r²SCAN predicts that the Bi_S defect in cubic ordered ZnSe0.25S0.75 in P-43m (ordered alloy) (remark: the spin is unsure; this charge state isn't settled) has a local magnetic moment on the Bi atom in charge state +1, within its PAW sphere of 0.85 μ_B and a local magnetic moment on the Bi atom in charge state 0, within its PAW sphere of 0.42 μ_B.